{"formula": "Ba2Ag5In5", "sg": "Pmmm", "xc": "r2SCAN meta-GGA", "interband ε2 (3 eV)": 8.0, "interband ε2 (5 eV)": 3.6}
{"formula": "PdCuIn4", "sg": "I422", "xc": "r2SCAN meta-GGA", "interband ε2 (0.5 eV)": 109, "interband ε2 (0.75 eV)": 56, "interband ε2 (1 eV)": 30, "interband ε2 (1.25 eV)": 19, "interband ε2 (1.5 eV)": 17, "interband ε2 (2 eV)": 19}